Calculated properties

We ran DFT-r2SCAN on VW₂B₄ (Immm, orthorhombic) (rich: B) and found that its surface energy of the lowest termination of the easiest face at the B-rich limit is 2.30 J/m² and its work function of the lowest termination of the easiest face at the B-rich limit is 4.71 eV.